Computed values

* palladium gold sulfide (Pd3AuS4) (Cmmm): r²SCAN ΔHf -0.36 eV atom⁻¹
* yttrium gallium oxide (Y4Ga2O9) (P21/c): r²SCAN+rVV10 B0 137 GPa